formula	space group	theory	result
orthorhombic YNiPd	Imma	r2SCAN	unscreened Drude plasma energy 3.32 eV; energy of the lowest plasmon mode 10.31 eV; Q$_{LSP}$ (−ε′/ε″) at 633 nm 0.28; solar energy absorption of an opaque layer 37 %; visible transmittance T$_{vis}$ at a film thickness of 10 nm 21 %; hyperbolic bandwidth 0.00 eV
rhombohedral CaCu$_{4}$ZnGa$_{2}$	R$\bar{3}$m	r2SCAN	unscreened Drude plasma energy 6.59 eV; smallest eigenvalue of the unscreened plasma frequency tensor 4.54 eV; energy of the lowest plasmon mode 13.05 eV; Q$_{LSP}$ (−ε′/ε″) at 633 nm 1.3; solar energy absorption of an opaque layer 26 %; visible transmittance T$_{vis}$ at a film thickness of 10 nm 37 %
monoclinic Y$_{4}$CSeS$_{2}$	P2/m	r2SCAN	unscreened Drude plasma energy 3.48 eV; smallest eigenvalue of the unscreened plasma frequency tensor 2.97 eV; energy of the lowest plasmon mode 17.13 eV; solar energy absorption of an opaque layer 59 %; visible transmittance T$_{vis}$ at a film thickness of 10 nm 63 %; hyperbolic bandwidth 0.00 eV
monoclinic Sr$_{2}$Pd$_{6}$InGe	C2/m	r2SCAN	unscreened Drude plasma energy 3.41 eV; smallest eigenvalue of the unscreened plasma frequency tensor 2.97 eV; energy of the lowest plasmon mode 9.27 eV; solar energy absorption of an opaque layer 45 %; visible transmittance T$_{vis}$ at a film thickness of 10 nm 26 %; hyperbolic bandwidth 0.00 eV
hexagonal YMgAl	P6$_{3}$/mmc	r2SCAN	unscreened Drude plasma energy 3.01 eV; smallest eigenvalue of the unscreened plasma frequency tensor 2.82 eV; energy of the lowest plasmon mode 13.16 eV; solar energy absorption of an opaque layer 44 %; visible transmittance T$_{vis}$ at a film thickness of 10 nm 19 %; hyperbolic bandwidth 0.00 eV
tetragonal CaCu$_{2}$Al$_{2}$	P4/nmm	r2SCAN	unscreened Drude plasma energy 5.87 eV; smallest eigenvalue of the unscreened plasma frequency tensor 4.77 eV; energy of the lowest plasmon mode 12.97 eV; Q$_{LSP}$ (−ε′/ε″) at 633 nm 1.2; solar energy absorption of an opaque layer 25 %; visible transmittance T$_{vis}$ at a film thickness of 10 nm 37 %
tetragonal NdRuSi	P4/nmm	r2SCAN	unscreened Drude plasma energy 3.50 eV; smallest eigenvalue of the unscreened plasma frequency tensor 3.27 eV; energy of the lowest plasmon mode 7.93 eV; solar energy absorption of an opaque layer 50 %; visible transmittance T$_{vis}$ at a film thickness of 10 nm 26 %; hyperbolic bandwidth 0.00 eV
Y3RhGa3	C2/m	r2SCAN	unscreened Drude plasma energy 2.33 eV; smallest eigenvalue of the unscreened plasma frequency tensor 1.52 eV; energy of the lowest plasmon mode 13.80 eV; Q$_{LSP}$ (−ε′/ε″) at 633 nm 0.04; solar energy absorption of an opaque layer 47 %; visible transmittance T$_{vis}$ at a film thickness of 10 nm 32 %
tetragonal SrTiPt$_{2}$Zn	I$\bar{4}$m2	r2SCAN	unscreened Drude plasma energy 2.89 eV; smallest eigenvalue of the unscreened plasma frequency tensor 2.38 eV; energy of the lowest plasmon mode 10.42 eV; solar energy absorption of an opaque layer 49 %; visible transmittance T$_{vis}$ at a film thickness of 10 nm 30 %; hyperbolic bandwidth 0.00 eV
tetragonal BaZnAl$_{3}$	I4mm	r2SCAN	unscreened Drude plasma energy 4.54 eV; smallest eigenvalue of the unscreened plasma frequency tensor 3.53 eV; energy of the lowest plasmon mode 11.73 eV; solar energy absorption of an opaque layer 41 %; visible transmittance T$_{vis}$ at a film thickness of 10 nm 18 %; hyperbolic bandwidth 0.00 eV
hexagonal TaRu$_{7}$	P$\bar{6}$m2	r2SCAN	unscreened Drude plasma energy 5.80 eV; smallest eigenvalue of the unscreened plasma frequency tensor 5.32 eV; energy of the lowest plasmon mode 11.14 eV; Q$_{LSP}$ (−ε′/ε″) at 633 nm 0.22; solar energy absorption of an opaque layer 29 %; visible transmittance T$_{vis}$ at a film thickness of 10 nm 9 %
cubic CaMgZnAl	F$\bar{4}$3m	r2SCAN	unscreened Drude plasma energy 6.00 eV; energy of the lowest plasmon mode 12.33 eV; Q$_{LSP}$ (−ε′/ε″) at 633 nm 0.82; solar energy absorption of an opaque layer 31 %; visible transmittance T$_{vis}$ at a film thickness of 10 nm 25 %; mean imaginary dielectric constant ε₂ due to interband transitions at wavelengths of 800 to 2500 nm 31
orthorhombic YTe$_{2}$	Immm	r2SCAN+rVV10	unscreened Drude plasma energy 3.85 eV; smallest eigenvalue of the unscreened plasma frequency tensor 0.83 eV; energy of the lowest plasmon mode 2.31 eV; optical transparency window width ΔE above the plasmon 0.00 eV; solar energy absorption of an opaque layer 59 %; visible transmittance T$_{vis}$ at a film thickness of 10 nm 71 %
tetragonal Sc$_{4}$PS$_{3}$	I4/mmm	r2SCAN	unscreened Drude plasma energy 5.10 eV; smallest eigenvalue of the unscreened plasma frequency tensor 3.23 eV; energy of the lowest plasmon mode 2.15 eV; optical transparency window width ΔE above the plasmon 0.00 eV; Q$_{LSP}$ (−ε′/ε″) at 633 nm 0.98; solar energy absorption of an opaque layer 40 %
orthorhombic Ca$_{2}$Pt$_{3}$Al$_{9}$	Cmcm	r2SCAN	unscreened Drude plasma energy 3.12 eV; smallest eigenvalue of the unscreened plasma frequency tensor 2.14 eV; energy of the lowest plasmon mode 16.72 eV; solar energy absorption of an opaque layer 50 %; visible transmittance T$_{vis}$ at a film thickness of 10 nm 16 %; hyperbolic bandwidth 0.00 eV
tetragonal Hf$_{2}$Pt$_{9}$Cu	P4/mmm	r2SCAN	unscreened Drude plasma energy 4.09 eV; smallest eigenvalue of the unscreened plasma frequency tensor 3.52 eV; solar energy absorption of an opaque layer 41 %; visible transmittance T$_{vis}$ at a film thickness of 10 nm 12 %; hyperbolic bandwidth 0.00 eV; mean imaginary dielectric constant ε₂ due to interband transitions at wavelengths of 800 to 2500 nm 29
La3Pt7Cu2	R-3m	r2SCAN	unscreened Drude plasma energy 2.87 eV; smallest eigenvalue of the unscreened plasma frequency tensor 2.74 eV; energy of the lowest plasmon mode 12.57 eV; Q$_{LSP}$ (−ε′/ε″) at 633 nm 0.08; solar energy absorption of an opaque layer 40 %; visible transmittance T$_{vis}$ at a film thickness of 10 nm 21 %
La8InAl2	Immm	r2SCAN	unscreened Drude plasma energy 2.35 eV; smallest eigenvalue of the unscreened plasma frequency tensor 2.30 eV; energy of the lowest plasmon mode 11.07 eV; Q$_{LSP}$ (−ε′/ε″) at 633 nm 0.42; solar energy absorption of an opaque layer 34 %; visible transmittance T$_{vis}$ at a film thickness of 10 nm 20 %
tetragonal Ba$_{2}$Pt$_{3}$AuBi$_{4}$	P$\bar{4}$m2	r2SCAN+rVV10	unscreened Drude plasma energy 3.87 eV; smallest eigenvalue of the unscreened plasma frequency tensor 2.39 eV; energy of the lowest plasmon mode 11.07 eV; Q$_{LSP}$ (−ε′/ε″) at 633 nm 0.15; solar energy absorption of an opaque layer 44 %; visible transmittance T$_{vis}$ at a film thickness of 10 nm 34 %
orthorhombic ScIrZn$_{2}$	Pmmn	r2SCAN	unscreened Drude plasma energy 4.25 eV; smallest eigenvalue of the unscreened plasma frequency tensor 3.99 eV; energy of the lowest plasmon mode 14.73 eV; solar energy absorption of an opaque layer 46 %; visible transmittance T$_{vis}$ at a film thickness of 10 nm 18 %; hyperbolic bandwidth 0.00 eV
hexagonal Nb$_{4}$ZnC$_{3}$	P6$_{3}$/mmc	r2SCAN	unscreened Drude plasma energy 1.65 eV; smallest eigenvalue of the unscreened plasma frequency tensor 1.12 eV; energy of the lowest plasmon mode 18.10 eV; solar energy absorption of an opaque layer 42 %; visible transmittance T$_{vis}$ at a film thickness of 10 nm 14 %; hyperbolic bandwidth 0.00 eV
tetragonal HfAs$_{2}$	I4/mcm	r2SCAN	unscreened Drude plasma energy 2.94 eV; smallest eigenvalue of the unscreened plasma frequency tensor 2.67 eV; energy of the lowest plasmon mode 0.65 eV; interband threshold energy E$_{ib}$ 0.67 eV; optical transparency window width ΔE above the plasmon 0.02 eV; solar energy absorption of an opaque layer 55 %
Nb2Ni2Rh	P4/mbm	r2SCAN	unscreened Drude plasma energy 3.42 eV; smallest eigenvalue of the unscreened plasma frequency tensor 2.89 eV; energy of the lowest plasmon mode 15.30 eV; solar energy absorption of an opaque layer 42 %; visible transmittance T$_{vis}$ at a film thickness of 10 nm 15 %; hyperbolic bandwidth 0.00 eV
tetragonal La$_{2}$Zn$_{7}$Ge	P$\bar{4}$m2	r2SCAN	unscreened Drude plasma energy 4.45 eV; smallest eigenvalue of the unscreened plasma frequency tensor 3.43 eV; energy of the lowest plasmon mode 13.01 eV; Q$_{LSP}$ (−ε′/ε″) at 633 nm 0.15; solar energy absorption of an opaque layer 38 %; visible transmittance T$_{vis}$ at a film thickness of 10 nm 22 %